First-principles data

According to r²SCAN ΔSCF on r²SCAN+rVV10 geometries, an O atom (bonded to C; one of 6 alike) of gaseous dicobalt hexacarbonyl tert-butylacetylene (CCTBA) (free molecule) has a core-level O 1s binding energy (from the vacuum level, calibrated to one measured line) of 539.49 eV, a core-level O 1s binding-energy shift (relative to O bonded to 2 H in gaseous H2O) of -0.41 eV, an initial-state part of the O 1s shift (relative to O bonded to 2 H in gaseous H2O) of 2.24 eV and a final-state (screening) part of the O 1s shift (relative to O bonded to 2 H in gaseous H2O) of -2.65 eV.
At the transition-state theory on HSE06-D3(BJ)//r²SCAN+rVV10 level, acetic acid adsorbed on hydroxylated monoclinic ZrO2(-111), with 4.5 bridging OH per nm² (1.33 nm² cell) (remark: not checked against measurements; includes a rearrangement of the surface) shows a Arrhenius activation energy of molecular desorption (250 °C) of 1.53 eV, a log10 of the rate constant of molecular desorption in s⁻¹ (150 °C) of -1.2, a log10 of the rate constant of molecular desorption in s⁻¹ (250 °C) of 2.3, a log10 of the rate constant of molecular desorption in s⁻¹ (350 °C) of 4.7 and a log10 of the rate constant of molecular desorption in s⁻¹ (450 °C) of 6.3.
At the scalar-relativistic Hartree-Fock level, an isolated pair of neutral N and Sb atoms (lowest electronic state found, relative to the separate atoms) (remark: not checked against measurements) shows an interaction energy (0.15 Å apart) of 11647.0 eV, an interaction energy (0.2 Å apart) of 6765.8 eV, an interaction energy (0.25 Å apart) of 4195.7 eV, an interaction energy (0.3 Å apart) of 2756.0 eV, an interaction energy (0.35 Å apart) of 1912.2 eV and an interaction energy (0.4 Å apart) of 1384.1 eV.
According to PBE0-D3(BJ), the gas-phase reaction Al(OEt)3 + H2S → Al(OEt)2(SH) + EtOH (remark: not checked against measurements; the saddle lies below the separated products; the reactants first form a complex; the barrier from the reactants' complex may be much higher) has an activation enthalpy at 298 K (one step, from separated reactants) of -38.0 kJ/mol and an activation entropy at 298 K and 1 bar (one step, from separated reactants) of -156 J/(mol K).